Simulation summary

Q: What does r²SCAN+rVV10 with HSE06 band edges give for a cubic MgAl2O4(110)/cubic SrF2(110) heterostructure?
A: The valence band offset of MgAl2O4 with respect to SrF2 is 1.93 eV and the conduction band offset of MgAl2O4 with respect to SrF2 is 0.13 eV.

Task: estimate the r²SCAN+rVV10 with HSE06 band edges result for P42/nmc HfO2(101) on P-3m1 CaMg2N2(0001).
Answer: valence band offset of HfO2 with respect to CaMg2N2 -1.76 eV and conduction band offset of HfO2 with respect to CaMg2N2 1.24 eV

Task: estimate the r²SCAN+rVV10 with HSE06 band edges result for a triclinic HfZrO4(001) [baddeleyite (001)]/pyrochlore La2Sn2O7(100) heterostructure.
Answer: valence band offset of HfZrO4 with respect to La2Sn2O7 0.80 eV and conduction band offset of HfZrO4 with respect to La2Sn2O7 1.72 eV

Task: estimate the r²SCAN+rVV10 with HSE06 band edges result for a rhombohedral RbTbS2(10-14)/monoclinic As2Se3(010) heterostructure (remark: 4f levels left out).
Answer: valence band offset of RbTbS2 with respect to As2Se3 0.10 eV and conduction band offset of RbTbS2 with respect to As2Se3 1.26 eV